DFT results

ZnO(10-10) (wurtzite, clean surface), Cl atom (in Cl3Si; bonded to Si, and to Zn of the surface) of the adsorbed product of the step SiCl3* → SiCl2* + Cl* (earlier: Si2Cl6 dissociates at its bond to SiCl3; SiCl3 = trichlorosilyl), surface coverage 0.75 nm⁻² / PBEsol ΔSCF on r2SCAN+rVV10 geometries (remark: its lab check passed, but had no case like this; the product may have lower forms) / Cl 2p3/2 core-level binding energy (CLBE, from the surface's pre-adsorption vacuum level, aligned to one measured peak): 204.63 eV